First-principles data

monoclinic AgIr(SO$_4$)$_2$ [C2/m, No. 12], interstitial Ir
functional: r²SCAN with HSE06 band edges
remark: further charges may be stable
ZPL for capture of a valence-band hole (initial charge state -1): 3.01 eV
relaxation energy for hole capture in charge state -1: 0.59 eV
average vibrational quantum for hole capture by a center of charge -1: 67 meV
classical barrier height E$_b$ for nonradiative h⁺ capture at q = -1: 2.52 eV
free-to-bound emission peak (radiative hole capture, initial q = -1): 2.43 eV
FWHM at 300 K of the luminescence from hole capture by a centre of charge -1: 0.50 eV

MgO, interstitial Ni
functional: r²SCAN with HSE06 band edges
remark: further charges may be stable
ZPL for capture of a valence-band hole (initial charge state 0): 4.04 eV
relaxation energy for hole capture in charge state 0: 1.55 eV
average vibrational quantum for hole capture by a center of charge 0: 64 meV
Huang–Rhys factor (lower bound) for hole capture in the 0 charge state: 24.3
classical barrier height E$_b$ for nonradiative h⁺ capture at q = 0: 1.00 eV
free-to-bound emission peak (radiative hole capture, initial q = 0): 2.49 eV

In2Se3 [Imm2], Zn on In's site
functional: r²SCAN+rVV10 with HSE06 band edges
remark: further charges may be stable
zero-phonon line energy E$_{ZPL}$ for capture of an electron by the defect with charge 0: 0.62 eV
relaxation energy for electron capture in charge state 0: 0.47 eV
average vibrational quantum for electron capture by a centre of charge 0: 15 meV
lower bound on the HR factor for electron capture at charge 0: 30.3
classical activation energy for non-radiative electron capture by a centre of charge 0: 0.01 eV

monoclinic PdGeSeS$_2$ [C2/m, No. 12], Se vacancy defect
functional: r²SCAN+rVV10 with HSE06 band edges
remark: further charges may be stable
ZPL for capture of a valence-band hole (initial charge state -1): 1.58 eV
relaxation energy for hole capture in charge state -1: 0.26 eV
average vibrational quantum for hole capture by a center of charge -1: 30 meV
Huang–Rhys factor (lower bound) for hole capture in the -1 charge state: 8.9
classical barrier height E$_b$ for nonradiative h⁺ capture at q = -1: 1.64 eV
free-to-bound emission peak (radiative hole capture, initial q = -1): 1.32 eV